{"formula": "orthorhombic C4H24B2MgN4", "sg": "P21212", "xc": "r2SCAN+rVV10", "electron effective mass for density of states calculations [mₑ]": 1.1, "effective conduction band density of states (300 K) [per cm³]": 2.8e+19, "energy of the next conduction band above the lowest one [eV]": 0.27, "hole effective mass [mₑ]": 3.4, "density-of-states mass md* for holes [mₑ]": 3.4, "effective valence band density of states (300 K) [per cm³]": 1.6e+20}
{"formula": "SrYb(OH)2Br2", "sg": "P3m1", "xc": "DFT (r2SCAN)", "electron effective mass for density of states calculations [mₑ]": 0.40, "effective conduction band density of states (300 K) [per cm³]": 6.4e+18, "energy of the next conduction band above the lowest one [eV]": 1.07, "splitting of the top two valence bands [eV]": 0.00}
{"formula": "rhombohedral CsErS2 (cesium erbium sulfide)", "sg": "R-3m", "xc": "r2SCAN+rVV10", "electron effective mass for density of states calculations [mₑ]": 1.1, "effective conduction band density of states (300 K) [per cm³]": 3e+19, "energy of the next conduction band above the lowest one [eV]": 2.01, "hole effective mass [mₑ]": 0.91, "density-of-states mass md* for holes [mₑ]": 1.9, "effective valence band density of states (300 K) [per cm³]": 6.4e+19}
{"formula": "orthorhombic C12H12EuNaO12", "sg": "C2221", "xc": "r2SCAN+rVV10", "electron effective mass for density of states calculations [mₑ]": 17, "effective conduction band density of states (300 K) [per cm³]": 1.8e+21, "splitting between the lowest CB and the next like-spin CB [eV]": 0.00, "energy distance to the bottom of the conduction band of opposite spin [eV]": 2.67, "hole effective mass [mₑ]": 3.1, "in-plane hole effective mass m*h,∥ [mₑ]": 2.1}
{"formula": "rhombohedral RbNdTeSe", "sg": "R3m", "xc": "r2SCAN+rVV10", "electron effective mass for density of states calculations [mₑ]": 1.4, "effective conduction band density of states (300 K) [per cm³]": 4e+19, "energy of the next conduction band above the lowest one [eV]": 2.05, "hole effective mass [mₑ]": 0.64, "density-of-states mass md* for holes [mₑ]": 1.3, "effective valence band density of states (300 K) [per cm³]": 3.7e+19}
{"formula": "monoclinic HfV2O6 (hafnium vanadium oxide)", "sg": "C2/m", "xc": "r2SCAN+U", "electron effective mass for density of states calculations [mₑ]": 6.9, "effective conduction band density of states (300 K) [per cm³]": 4.5e+20, "splitting between the lowest CB and the next like-spin CB [eV]": 0.05, "hole effective mass [mₑ]": 5.6, "density-of-states mass md* for holes [mₑ]": 8.7, "effective valence band density of states (300 K) [per cm³]": 6.4e+20}
{"formula": "monoclinic NaRuF5 (sodium ruthenium fluoride)", "sg": "C2/c", "xc": "DFT (r2SCAN)", "electron effective mass for density of states calculations [mₑ]": 26, "effective conduction band density of states (300 K) [per cm³]": 3.3e+21, "splitting between the lowest CB and the next like-spin CB [eV]": 0.30, "hole effective mass [mₑ]": 11, "density-of-states mass md* for holes [mₑ]": 20, "effective valence band density of states (300 K) [per cm³]": 2.3e+21}
{"formula": "monoclinic YCuSe2 (yttrium copper selenide)", "sg": "C2/m", "xc": "DFT (r2SCAN)", "electron effective mass for density of states calculations [mₑ]": 2.4, "effective conduction band density of states (300 K) [per cm³]": 9.5e+19, "energy of the next conduction band above the lowest one [eV]": 0.16, "hole effective mass [mₑ]": 0.85, "density-of-states mass md* for holes [mₑ]": 1.0, "effective valence band density of states (300 K) [per cm³]": 2.5e+19}
{"formula": "tetragonal Ba3Sc2O5Br2", "sg": "I4/mmm", "xc": "r2SCAN+rVV10", "electron effective mass for density of states calculations [mₑ]": 0.94, "effective conduction band density of states (300 K) [per cm³]": 2.3e+19, "energy of the next conduction band above the lowest one [eV]": 0.00, "hole effective mass [mₑ]": 2.5, "density-of-states mass md* for holes [mₑ]": 4.1, "effective valence band density of states (300 K) [per cm³]": 2.1e+20}
{"formula": "rhombohedral lanthanum aluminum oxide", "xc": "DFT (r2SCAN)", "electron effective mass for density of states calculations [mₑ]": 1.2, "effective conduction band density of states (300 K) [per cm³]": 3.3e+19, "energy of the next conduction band above the lowest one [eV]": 0.00, "hole effective mass [mₑ]": 1.8, "density-of-states mass md* for holes [mₑ]": 5.7, "effective valence band density of states (300 K) [per cm³]": 3.4e+20}
{"formula": "orthorhombic KThBr5 (potassium thorium bromide)", "sg": "Cmcm", "xc": "r2SCAN+rVV10", "electron effective mass for density of states calculations [mₑ]": 26, "effective conduction band density of states (300 K) [per cm³]": 3.3e+21, "energy of the next conduction band above the lowest one [eV]": 0.00, "hole effective mass [mₑ]": 5.0, "density-of-states mass md* for holes [mₑ]": 8.1, "effective valence band density of states (300 K) [per cm³]": 5.7e+20}
{"formula": "hexagonal Mg(SH)Cl", "sg": "P63mc", "xc": "r2SCAN+rVV10", "electron effective mass for density of states calculations [mₑ]": 0.43, "effective conduction band density of states (300 K) [per cm³]": 7.2e+18, "energy of the next conduction band above the lowest one [eV]": 1.00, "hole effective mass [mₑ]": 2.3, "density-of-states mass md* for holes [mₑ]": 5.7, "effective valence band density of states (300 K) [per cm³]": 3.4e+20}
{"formula": "barium arsenate chloride apatite", "xc": "DFT (r2SCAN)", "electron effective mass for density of states calculations [mₑ]": 0.46, "effective conduction band density of states (300 K) [per cm³]": 7.8e+18, "energy of the next conduction band above the lowest one [eV]": 1.00, "hole effective mass [mₑ]": 10, "density-of-states mass md* for holes [mₑ]": 11, "effective valence band density of states (300 K) [per cm³]": 9.8e+20}
{"formula": "Ag2MgInF7", "sg": "Imma", "xc": "DFT (r2SCAN)", "electron effective mass for density of states calculations [mₑ]": 0.52, "effective conduction band density of states (300 K) [per cm³]": 9.5e+18, "energy of the next conduction band above the lowest one [eV]": 3.39, "hole effective mass [mₑ]": 39, "density-of-states mass md* for holes [mₑ]": 23, "effective valence band density of states (300 K) [per cm³]": 2.8e+21}
{"formula": "tetragonal LuAgS2 (lutetium silver sulfide)", "sg": "I41/amd", "xc": "DFT (r2SCAN)", "electron effective mass for density of states calculations [mₑ]": 0.29, "effective conduction band density of states (300 K) [per cm³]": 4e+18, "energy of the next conduction band above the lowest one [eV]": 0.34, "hole effective mass [mₑ]": 0.56, "density-of-states mass md* for holes [mₑ]": 1.7, "effective valence band density of states (300 K) [per cm³]": 5.8e+19}
{"formula": "Rb3Ho3HfS8", "sg": "R-3m", "xc": "r2SCAN+rVV10", "electron effective mass for density of states calculations [mₑ]": 0.64, "effective conduction band density of states (300 K) [per cm³]": 1.3e+19, "energy of the next conduction band above the lowest one [eV]": 0.24, "hole effective mass [mₑ]": 0.85, "density-of-states mass md* for holes [mₑ]": 2.0, "effective valence band density of states (300 K) [per cm³]": 7.2e+19}